1. Zr4Ni2S (C2/m): r2SCAN elastic constant (C46) 3.3 GPa
2. CaMgAu4Zn2 (R-3m): r2SCAN elastic constant (C11) 144 GPa, elastic constant (C12) 76.7 GPa, elastic constant (C13) 53.6 GPa, elastic constant (C33) 66.2 GPa, elastic constant (C44) 24.1 GPa, elastic constant (C14) -18.3 GPa